Calculated properties

| Compound | Symmetry | Method | Result |
|---|---|---|---|
| Mg2MnF6 | P42/mnm | r2SCAN+U | bulk modulus K 102 GPa |
| La3Tl(1 1 1) | Pm-3m | DFT-r2SCAN | E_vac − EF 3.12 eV |
| Mo3Mn3C | Fd-3m | DFT-r2SCAN | ρ_calc 8.52 g/cm³; energy above the lowest-energy combination of other phases 11 meV atom⁻¹; E_coh 4.93 eV atom⁻¹; density of states at the Fermi energy 0.52 per eV per atom |
| Fe13Zn3 | Pm-3m | DFT-r2SCAN | G 70 GPa; E-modulus 185 GPa |